Computed values

Formula; Symmetry; System; measured; Functional; Remark; Result
Ge7C; P-43m, No. 215; -1.5% biaxial strain parallel to (001); -; PBE; -; density of states within about 0.2 eV of the Fermi energy 0.094 states/eV per atom
HgZnS2; P63mc, No. 186; -; -; Stillinger-Weber (force field); -; wavenumber of the lowest-lying optical phonon at the Brillouin zone centre (negative if imaginary) 39.04 cm⁻¹
Cu2InGaO4; P-3m1, No. 164; +2.4% biaxial strain parallel to (0001); -; PBE; -; "lattice parameter a 3.263 Å; c-axis length 11.50 Å; density 5.882 g/cm^3; ⟨d_NN⟩ 1.925 Å; smallest first-neighbour distance of gallium 2.103 Å; distance from Ga to its farthest first-shell neighbor 2.103 Å"
Fe2Ni; C2/m; +1% biaxial strain in the (001) plane; -; MEAM (force field); -; average volume per atom 11.7 Å³/atom
Co6PAs3; Cmc21, No. 36; -; -; PBE; -; formation enthalpy -0.24 eV per atom
NaPSSe; R3m, No. 160; -; -; PET-OMAD-S+D3(BJ) (machine-learned potential); -; formation enthalpy -0.52 eV per atom
Sc3Ru2; P63/m; on the lattice of Lu3Ru2; -; PBE; -; calculated band-gap energy 0.00 eV
YAlO3; Imma, No. 74; -; -; PBE; -; "hole effective mass (harmonic mean over directions) 1.010 m_e; isotropic shear modulus μ (Hill approximation) 98.17 GPa; Young's modulus (Voigt–Reuss–Hill average) 250.3 GPa; total energy with respect to the Pm-3m structure -106.7 meV/atom; Hill-averaged Poisson ratio 0.275"
Pb3Si; R3m; -; -; LDA; -; compression modulus 42 GPa
MoVTe4; P-6m2, No. 187; -; -; LDA; -; "density of states within about 0.2 eV of the Fermi energy 0.461 states/eV per atom; spin polarization near the Fermi level -11.90 %; largest on-site spin moment 0.579 Bohr magnetons"
CuGaI4; P2/m, No. 10; pressurized to 6 GPa; -; r²SCAN+D3(BJ); -; "lattice parameter a 6.187 Å; b-axis lattice constant 3.853 Å; c-axis length 6.647 Å; density 6.717 g/cm^3; ⟨d_NN⟩ 2.725 Å; smallest first-neighbour distance of copper 2.730 Å"
InGa3Al2N6; P3m1; -; -; PBE; -; "lattice parameter a 3.241 Å; c-axis length 15.90 Å; density 5.302 g/cm^3; ⟨d_NN⟩ 1.953 Å; smallest first-neighbour distance of gallium 1.971 Å; distance from Ga to its farthest first-shell neighbor 1.982 Å"
Ta2Nb2VN5; Imm2, No. 44; -; -; TPSS; -; density of states within about 0.2 eV of the Fermi energy 0.407 states/eV per atom
B1 TiC; -; (001) biaxial strain, ε_∥ = +1.5%, ε_⊥ = 0; -; PBEsol; -; "density of states within about 0.2 eV of the Fermi energy 0.153 states/eV per atom; Fermi-surface average of v_F 5.597 10⁵ m/s; strain energy 8.703 meV/atom; average in-plane normal stress (+ tensile, − compressive) 9.208 GPa"
TaTi2VO8; Pmmm; -; -; PET-OMat-S (machine-learned potential); -; "isotropic shear modulus μ (Hill approximation) 84.14 GPa; Young's modulus (Voigt–Reuss–Hill average) 221.8 GPa; Hill-averaged Poisson ratio 0.318; polycrystalline P-wave velocity 7.465 km s⁻¹; transverse elastic wave velocity in the polycrystal 3.856 km s⁻¹; elastic Debye temperature θ_D 575.5 K"
In2Al5; I4/mmm, No. 139; -; -; PBEsol; -; density of states within about 0.2 eV of the Fermi energy 0.394 states/eV per atom
Zn2SeTe; R3m, No. 160; +1% uniaxial strain parallel to [0001]; -; CHGNet 0.3.0 (machine-learned potential); without LO-TO splitting; ω_max(Γ) 168 cm⁻¹
zincblende CdTe; -; -; band gap = 1.5 eV (zinc blende); PBEsol; -; calculated band-gap energy 0.64 eV
ZrTaV2Si4; Pmmm; -; -; MACE-MPA-0 (machine-learned potential); -; average volume per atom 14.8 Å³/atom
CoCu2Al6; P-3m1, No. 164; -; -; PET-OMat-S (machine-learned potential); -; average volume per atom 15.8 Å³/atom
ZrCuSiAs; P4/nmm, No. 129; +2% biaxial strain parallel to (001); -; PBE; -; average volume per atom 16.9 Å³/atom
NaMnSb; P4/nmm, No. 129; -1% uniaxial strain parallel to [110]; -; PBEsol; -; net magnetic moment μ 0.00 μ_B/atom
hcp Fe; -; -; -; PBEsol; -; "elastic modulus C13 162.9 GPa; elastic modulus C33 675.0 GPa; elastic modulus C44 191.1 GPa"
LaPt3B; P6/mmm, No. 191; -; -; PBEsol; -; average volume per atom 16.4 Å³/atom
AgCrTe2; R3m, No. 160; +1% biaxial strain parallel to (0001); -; r²SCAN+rVV10; -; net magnetic moment μ 0.75 μ_B/atom
Sr3NdMn2O8; Amm2, No. 38; -; -; PBE+U; -; average volume per atom 13.5 Å³/atom
MnP-type CoP; -; -; -; LAK; -; calculated band-gap energy 0.00 eV
ZrMg3; Pm-3m, No. 221; at the lattice parameters of ZrCd3; -; PBE; -; "⟨d_NN⟩ 3.131 Å; mean bond length between the Mg site and its 12 nearest neighbours 3.131 Å"
Ga3AlN3P; P3m1, No. 156; -; -; PET-MAD-S 1.6 (machine-learned potential); -; average volume per atom 13.0 Å³/atom
Pt4SiGe3; Pm; +2% biaxial strain in the (100) plane; -; r2SCAN; -; "lattice parameter a 5.634 Å; b-axis lattice constant 3.745 Å; c-axis length 6.223 Å; density 12.98 g/cm^3; ⟨d_NN⟩ 2.462 Å; smallest first-neighbour distance of platinum 2.388 Å"
BaAl2HfO6; R32, No. 155; -; -; PBE; -; "lattice parameter a 5.401 Å; c-axis length 13.29 Å; density 6.912 g/cm^3; ⟨d_NN⟩ 2.016 Å"
SbNbTe5; Pm, No. 6; -; -; PBE; -; "density 3.820 g/cm^3; ⟨d_NN⟩ 2.691 Å; lattice parameter a 7.383 Å; b-axis lattice constant 5.927 Å; c-axis length 8.564 Å; β angle of the conventional unit cell 98.48 degrees"